Simulation summary

The reaction CH3* + H* → CH4(g) (recombinative desorption) at two top atoms that face each other across a trough (Si-CH3 and Si-H) on Si(110) surface with all other surface sites capped by H (1.25 nm² cell) was studied in transition-state theory on HSE06-D3(BJ)//r²SCAN+rVV10 with a ωB97M-V cluster correction (remark: r2SCAN+rVV10 missed its lab check on barriers), where its log10 kIS→TS (k in s⁻¹, IS = start of the path) at 400 °C equals -10.5, its log10 kIS→TS (k in s⁻¹, IS = start of the path) at 600 °C equals -5.1, its log10 kIS→TS (k in s⁻¹, IS = start of the path) at 800 °C equals -1.6 and its log10 kIS→TS (k in s⁻¹, IS = start of the path) at 1000 °C equals 0.7.

The reaction Si-N + H2 → Si-H + H-N of one molecule with one Si-N bond in hydrogenated a-SiCN containing 21 atom % H (Si46N32C26H28 supercell) (at one 1.81 Å bond picked as typical, with the attacked Si bonded to 3 N and 1 C, and the leaving N to 3 Si at angles of 113° and 121° to the bond) was studied in transition-state theory on r²SCAN+rVV10 (remark: not checked against measurements; the glass is a bond-switching model; other bonds change too; this glass's gap and easiest reactions may be those of defects; no tunnelling or back reaction), where its log10 of the rate constant in s⁻¹ from the pre-reaction complex at 400 °C equals -1.8, its log10 of the reaction rate per bond in s⁻¹ at 400 °C, in equilibrium with the gas at 1 bar equals -12.4, its log10 of the rate constant in s⁻¹ from the pre-reaction complex at 900 °C equals 4.0 and its log10 of the reaction rate per bond in s⁻¹ at 900 °C, in equilibrium with the gas at 1 bar equals -4.3.

Within HSE06, the Mg(Al) defect in θ-Al2O3 (on the Al site with 6 O neighbours at a mean 1.93 Å, net spin 2 μB at charge +1 and 1 μB at charge 0) (remark: from an extrapolated curve; such values missed their lab check) is found to have a lattice relaxation energy in charge state +1, starting from the relaxed structure of charge state 0 of 0.98 eV and a S (q = +1, from the q = 0 geometry) of 16.

Within rev-vdW-DF2, the reaction CN* → C* + N* on Al/Ru-terminated RuAl(110) (remark: this method missed its lab check; the surface itself rearranges) is found to have an intrinsic activation energy of the surface step, from the adsorbed reactant of 1.41 eV.

Within r²SCAN with semicore states, an O atom (bonded to 1 In and 2 Ga at 1.86 to 2.12 Å) in amorphous oxide of In and Ga in the atomic ratio 1:5 (defect-free, quenched sample 7) (remark: such values missed their lab check; a learned potential made the glass) is found to have a C_Q (e²qQ/h) of ¹⁷O of 4.56 MHz.

the reaction CH3CH2OH* → CH3CH2O* + H* on Rh(111) precovered with 1.9 (EtCp) per nm² (1.57 nm² cell) was studied in RPBE//rev-vdW-DF2, where its reverse activation energy relative to the separately adsorbed products equals 1.03 eV.

The etch step (*O)3SiF + HF(g) → (*O)2SiF2 + *OH (HF breaking the Si-O back bond; biaxially strained by -4%) on hydroxylated α-cristobalite SiO2(101) (4.9 OH/nm², single silanols) (1.50 nm² cell) was studied in r²SCAN+rVV10, where its ZPE correction to the activation energy from the adsorbed state equals -0.07 eV, its vibrational zero-point correction to the saddle-point energy relative to the infinitely separated reactants equals 0.01 eV, its change in zero-point energy upon adsorption, before reaction equals 0.08 eV and its ΔZPE_rxn (separated reactants → product) equals 0.10 eV.

Within rev-vdW-DF2, the band of the rock of CH3 bonded to Si (the 3rd highest in wavenumber of 3 such; one mode per cell) at the reacting site after the step Ge-H* + SiMe3(NMe2) → Ge-SiMe3* + HNMe2 on Ge(100)-(2×1) with the dangling bond of each dimer atom saturated by H (1.3 nm² cell) (remark: not checked against measurements; the product may have lower forms) is found to have an IR band intensity per simulation cell (electric field along the surface normal) of 0.0 km/mol.

Within HISS, the Mn(In) defect in zincblende InP in F-43m (net spin 4 μB at charge 0 and 5 μB at charge -1) (remark: from an extrapolated curve; such values missed their lab check) is found to have a lattice relaxation energy in charge state 0, starting from the relaxed structure of charge state -1 of 0.06 eV and a S (q = 0, from the q = -1 geometry) of 3.1.

Ga_As near the HfO2/GaAs(110) interface (3.1 Å into the GaAs from interface 1, the upper (110) face of GaAs against HfO2, at a site bonded to 4 Ga) was studied in HSE06 (remark: one site in one model; includes a wider rearrangement of the stack; not converged with the cell's size; this method missed its lab check), where its effective correlation energy U_eff at charge state +1 equals -0.10 eV.

S segregated at the Σ5 (210)[001] symmetric tilt grain boundary in fcc Au (one solute atom per 0.76 nm²) was studied in r2SCAN (remark: only its sign was checked against measurements), where its Rice-Wang change in work of separation per solute atom, solute left in its as-cleaved position (negative if embrittling) equals -1.01 eV and its segregation-induced change in ideal work of fracture per unit area, solute staying at its as-cleaved site equals -0.21 J/m2.

Within HISS, S on O's site next to interstitial H in monoclinic HfO2 in P21/c (on the O site with 3 Hf neighbours at a mean 2.08 Å, net spin 0 μB at charge +1 and 1 μB at charge 0) (remark: one charge is never the lowest (negative U)) is found to have a mass-weighted structural difference ΔQ = (Σ mi ΔR_i²)^½ between charge states +1 and 0 of 2.52 amu^½ Å and a largest atom displacement on changing charge state, +1/0 of 0.20 Å.